DFT results

Ni$_{2}$SrGe$_{2}$ [P4/nmm]
functional: r2SCAN meta-GGA
Sr 4d partial density of states at the Fermi level per eV per Sr atom: 0.40
Ni 3d partial density of states at the Fermi level per eV per Ni atom: 0.58
Ge 4s partial density of states at the Fermi level per eV per Ge atom: 0.034
Ge 4p partial density of states at the Fermi level per eV per Ge atom: 0.42

Al$_{2}$Ga$_{4}$Sr$_{3}$ [P-6m2]
functional: r2SCAN meta-GGA
Sr 4d partial density of states at the Fermi level per eV per Sr atom: 0.41
Ga 4s partial density of states at the Fermi level per eV per Ga atom: 0.005
Ga 4p partial density of states at the Fermi level per eV per Ga atom: 0.38
Al 3p partial density of states at the Fermi level per eV per Al atom: 0.43

BiInAu [C2/m]
functional: r2SCAN+rVV10
Au 5d partial density of states at the Fermi level per eV per Au atom: 0.067
In 5s partial density of states at the Fermi level per eV per In atom: 0.064
In 5p partial density of states at the Fermi level per eV per In atom: 0.22
Bi 6s partial density of states at the Fermi level per eV per Bi atom: 0.026
Bi 6p partial density of states at the Fermi level per eV per Bi atom: 0.54

Ni$_{12}$La$_{2}$Si$_{7}$ [P-6]
functional: r2SCAN meta-GGA
La 5d partial density of states at the Fermi level per eV per La atom: 0.50
La 4f partial density of states at the Fermi level per eV per La atom: 0.062
Ni 3d partial density of states at the Fermi level per eV per Ni atom: 0.39
Si 3p partial density of states at the Fermi level per eV per Si atom: 0.27

Co$_{2}$YGe$_{2}$ [I4/mmm]
functional: r2SCAN meta-GGA
Y 4d partial density of states at the Fermi level per eV per Y atom: 0.49
Co 3d partial density of states at the Fermi level per eV per Co atom: 0.67
Ge 4s partial density of states at the Fermi level per eV per Ge atom: 0.025
Ge 4p partial density of states at the Fermi level per eV per Ge atom: 0.19

Zn$_{2}$IrLa$_{8}$ [C2/m]
functional: r2SCAN meta-GGA
La 5d partial density of states at the Fermi level per eV per La atom: 0.87
La 4f partial density of states at the Fermi level per eV per La atom: 0.099
Ir 5d partial density of states at the Fermi level per eV per Ir atom: 0.26
Zn 3d partial density of states at the Fermi level per eV per Zn atom: 0.017

Rh$_{2}$Fe$_{3}$ [I4/mmm]
functional: r2SCAN meta-GGA
Fe 3d partial density of states at the Fermi level per eV per Fe atom: 0.86
Rh 4d partial density of states at the Fermi level per eV per Rh atom: 0.28

PdNi$_{5}$Te$_{12}$ [C2/m]
functional: r2SCAN+rVV10
Ni 3d partial density of states at the Fermi level per eV per Ni atom: 0.44
Pd 4d partial density of states at the Fermi level per eV per Pd atom: 0.20
Te 5s partial density of states at the Fermi level per eV per Te atom: 0.019
Te 5p partial density of states at the Fermi level per eV per Te atom: 0.44

Ga$_{2}$Ta [Cmcm]
functional: r2SCAN meta-GGA
Ta 5d partial density of states at the Fermi level per eV per Ta atom: 0.66
Ga 4s partial density of states at the Fermi level per eV per Ga atom: 0.021
Ga 4p partial density of states at the Fermi level per eV per Ga atom: 0.11

ZnCuY [P-62m]
functional: r2SCAN meta-GGA
Y 4d partial density of states at the Fermi level per eV per Y atom: 1.00
Cu 3d partial density of states at the Fermi level per eV per Cu atom: 0.085
Zn 3d partial density of states at the Fermi level per eV per Zn atom: 0.009

ThCr2Si2-type Ir$_{2}$YbSi$_{2}$
functional: r2SCAN meta-GGA
Yb 5d partial density of states at the Fermi level per eV per Yb atom: 0.30
Yb 4f partial density of states at the Fermi level per eV per Yb atom: 1.87
Ir 5d partial density of states at the Fermi level per eV per Ir atom: 0.21
Si 3p partial density of states at the Fermi level per eV per Si atom: 0.13

Cr2MnZn [P4mm]
functional: r2SCAN meta-GGA
Cr 3d partial density of states at the Fermi level per eV per Cr atom: 0.73
Mn 3d partial density of states at the Fermi level per eV per Mn atom: 0.33
Zn 3d partial density of states at the Fermi level per eV per Zn atom: 0.004

Pt$_{2}$IrBa$_{8}$ [C2/m]
functional: r2SCAN meta-GGA
Ba 5d partial density of states at the Fermi level per eV per Ba atom: 0.64
Ir 5d partial density of states at the Fermi level per eV per Ir atom: 0.14
Pt 5d partial density of states at the Fermi level per eV per Pt atom: 0.047

FeAsSe [Pmn2$_{1}$]
functional: r2SCAN meta-GGA
Fe 3d partial density of states at the Fermi level per eV per Fe atom: 0.12
As 4s partial density of states at the Fermi level per eV per As atom: 0.001
As 4p partial density of states at the Fermi level per eV per As atom: 0.046
Se 4p partial density of states at the Fermi level per eV per Se atom: 0.084

Pt$_{2}$Rh$_{6}$Ru$_{3}$ [P-1]
functional: r2SCAN meta-GGA
Ru 4d partial density of states at the Fermi level per eV per Ru atom: 1.11
Rh 4d partial density of states at the Fermi level per eV per Rh atom: 1.04
Pt 5d partial density of states at the Fermi level per eV per Pt atom: 0.68

Ga$_{4}$Ni$_{2}$Zr [Pnma]
functional: r2SCAN meta-GGA
Zr 4d partial density of states at the Fermi level per eV per Zr atom: 0.87
Ni 3d partial density of states at the Fermi level per eV per Ni atom: 0.36
Ga 4s partial density of states at the Fermi level per eV per Ga atom: 0.035
Ga 4p partial density of states at the Fermi level per eV per Ga atom: 0.24